C5 O3 Ti8 in R-3m, neutral O vacancy defect, periodic cell with 32 atoms / r2SCAN-L / D(E) averaged from about 0.4 eV below to about 0.4 eV above EF 0.361 states/eV per atom
Nb6Ni7 mu phase / DFT (PBEsol) / D(E) averaged from about 0.4 eV below to about 0.4 eV above EF 1.110 states/eV per atom
Al3 Cu1 Ni1 Pt1 in P3m1 / r2SCAN meta-GGA / D(E) averaged from about 0.4 eV below to about 0.4 eV above EF 0.259 states/eV per atom
As2 Pd7 Zr1 in I4/mmm, Nb incorporated on the Zr sublattice, 1 out of 5 / DFT (PBEsol) / D(E) averaged from about 0.4 eV below to about 0.4 eV above EF 0.458 states/eV per atom
Au1 Ba1 Ge1 in P213 / DFT-LDA / D(E) averaged from about 0.4 eV below to about 0.4 eV above EF 0.486 states/eV per atom
Au1 C1 Zr2 in P21/m, neutral Au vacancy defect, periodic cell with 32 atoms / HSE06 hybrid DFT / D(E) averaged from about 0.4 eV below to about 0.4 eV above EF 0.428 states/eV per atom
Nb1 S4 W1 in R3m / HSE06+D3(BJ) / D(E) averaged from about 0.4 eV below to about 0.4 eV above EF 0.294 states/eV per atom
Nb14 Pt1 Sn1 in Cmmm / DFT-LDA / D(E) averaged from about 0.4 eV below to about 0.4 eV above EF 1.007 states/eV per atom
Ba4 Mg3 in I4/mmm / DFT (PBEsol) / D(E) averaged from about 0.4 eV below to about 0.4 eV above EF 1.031 states/eV per atom
Co2 In1 Ta1 in Fm-3m / r2SCAN meta-GGA / D(E) averaged from about 0.4 eV below to about 0.4 eV above EF 0.284 states/eV per atom / electron spin polarization in an energy window around EF 47.63 % / largest atomic spin magnetic moment 1.191 μB
Y2Co3ZnGe4 in C222, Sc substituting for Y, 1 in 6 / AM05 / D(E) averaged from about 0.4 eV below to about 0.4 eV above EF 0.742 states/eV per atom / electron spin polarization in an energy window around EF -13.11 % / net μ_spin per cell 1.883 μB / largest atomic spin magnetic moment 0.666 μB
Nb2RuCo3 in P63/mmc / r2SCAN+rVV10 / D(E) averaged from about 0.4 eV below to about 0.4 eV above EF 1.141 states/eV per atom / electron spin polarization in an energy window around EF -14.58 % / largest atomic spin magnetic moment 1.568 μB
Cu2 Te1 in C2/m / mBEEF / D(E) averaged from about 0.4 eV below to about 0.4 eV above EF 0.226 states/eV per atom
Co1 Ni2 Sb1 in P4/mmm, Sn incorporated on the Sb sublattice, Sn doping level: 12.5% / r2SCAN meta-GGA / D(E) averaged from about 0.4 eV below to about 0.4 eV above EF 0.858 states/eV per atom
Y2TeSe in P63/mmc / HSE06 hybrid DFT / D(E) averaged from about 0.4 eV below to about 0.4 eV above EF 0.300 states/eV per atom
S4 Ta1 W1 in Pmmn, neutral antisite Ta on the W sublattice, periodic cell with 24 atoms / HSE06+D3(BJ) / D(E) averaged from about 0.4 eV below to about 0.4 eV above EF 0.339 states/eV per atom